Calculated properties

- gaseous AlCl2Br, name: bromodichloroaluminium: binary-encounter-Bethe (BEB) theory on G0W0 levels//ωB97X-D3(BJ) (remark: not checked against measurements) electron energy at the ionization cross section maximum 65 eV